Calculated properties

Ba<sub>4</sub>ICl<sub>7</sub> (Pm) by PET-OMat-S (machine-learned potential) -> average volume per atom 32 Å3/atom
TaS<sub>2</sub>, nanosheet, at the lattice parameters of TaSe<sub>2</sub> by DFT-LDA -> vacuum work function 6.3 eV
Ag2PtO2 (R-3m), on the lattice of Ag2NiO2 by RPBE -> D(E) averaged from about 0.2 eV below to about 0.2 eV above E<sub>F</sub> 0.374 states/eV per atom
CdCuO<sub>2</sub> (P4mm), at the lattice parameters of CdSnO<sub>2</sub> by PBE+D3(BJ) -> calculated VBM–CBM gap 0.0 eV
NaLiI<sub>6</sub>O<sub>16</sub> (P-4) by PET-OMat-S (machine-learned potential) -> average volume per atom 16 Å3/atom
MgCdS<sub>2</sub> (I-42d) by DFT (PBEsol) -> average volume per atom 24 Å3/atom
MnNi<sub>3</sub>O<sub>4</sub> (P2/m) by DFT (PBE) -> D(E) averaged from about 0.4 eV below to about 0.4 eV above E<sub>F</sub> 0.353 states/eV per atom, maximum local spin moment 4.145 μ_B
CdI<sub>2</sub>, nanosheet by HSE06 hybrid DFT -> calculated VBM–CBM gap 3.5 eV
CoNi<sub>2</sub>CuAl<sub>4</sub> (Pmmm) by SevenNet-l3i5 (machine-learned potential) -> heat of formation -0.6 eV atom⁻¹
Pb<sub>4</sub>SSe<sub>3</sub> (Pmm2) by rev-vdW-DF2 (remark: doubtful) -> effective mass of electrons 0.14 m_e
InGaAl2O6 (Cm), +4.5% biaxial strain in the (010) plane, other dimensions held by DFT (PBEsol) -> average nearest-neighbour interatomic distance 1.893 Å, shortest center-to-vertex distance in the O coordination polyhedron 1.802 Å, longest O–neighbour distance in the first coordination sphere 2.248 Å
TaSnSe4, sheet by PW91 -> D(E) averaged from about 0.2 eV below to about 0.2 eV above E<sub>F</sub> 0.269 states/eV per atom